Compound; Symmetry; Theory; Volume [A^3/atom]
BaGaGe; P63/mmc, hexagonal; DFT (r2SCAN); 27.9
ordered Ba0.25Sr0.75MnO3; P-6m2, hexagonal; r2SCAN+U; 12.0
Co3Ni13; Amm2, orthorhombic; r2SCAN+rVV10; 10.4
Hf2TiC3; P-3m1, trigonal; DFT (r2SCAN); 11.7
CuHg2AlSe4; I-4, tetragonal; DFT (r2SCAN); 25.2
MgHgSn2P4; I-4; HSE06+D3; 24.1
Sc2SeO6; P212121; DFT (r2SCAN); 10.7
Ba5Hf4S13; I4/mmm, tetragonal; r2SCAN+rVV10; 25.4
TaMo7; C2/m, monoclinic; DFT (r2SCAN); 15.9
ordered PbZr0.5Ti0.5O3; I4mm, tetragonal; DFT (r2SCAN); 13.6
ordered MgSn0.5Ge0.5P2; I-4, tetragonal; r2SCAN+rVV10; 23.3
Ca2GdO3; P-3m1; r2SCAN+rVV10; 13.8